Simulation summary

[GW (G₀W₀@r²SCAN)] BaScLiSSe2 (Cmcm), +2% biaxial strain in the (100) plane: theoretical energy band gap = 2.65 eV
[r²SCAN+D3(BJ)-ATM] Sr2ScTaO6 (strontium scandium tantalum oxide) (P4/mmm, No. 123), in the Ba2ScTaO6 lattice: theoretical energy band gap = 3.49 eV
[revM11] BaCa2Sb2 (barium calcium antimonide) (P-3m1, No. 164): theoretical energy band gap = 5.89 eV
[HSE12s] Mn2GaGe (I4mm) (remark: doubtful: it relaxed to a cell whose proportions differ from the given one's by over 8%): theoretical energy band gap = 0.00 eV
[HSE06+D3(BJ)] AsBi3P2 (Cm, No. 8): theoretical energy band gap = 0.29 eV
[DD-r²SCANH] Mg6CdO7 (magnesium cadmium oxide) (R-3m, No. 166): theoretical energy band gap = 5.47 eV
[DD-r²SCANH+SOC] GeO6SnZn2 (R3, No. 146): theoretical energy band gap = 4.92 eV
[PBEsol+SOC] Nb-Mo-Ru compound Nb2MoRu9 (P-3m1, No. 164): theoretical energy band gap = 0.00 eV
[hybrid DFT (HSE06)] Co-Zn-Sn compound Co2ZnSn (I4/mmm, No. 139): theoretical energy band gap = 0.00 eV
[DFT (LDA)] Rb2AuAgTe2 (C2/m): theoretical energy band gap = 1.29 eV
[HSE06+D3(BJ)] AlSSi (R-3m, No. 166), at p = 2 GPa: theoretical energy band gap = 1.43 eV
[SCAN] B3CMn8 (P422, No. 89): theoretical energy band gap = 0.00 eV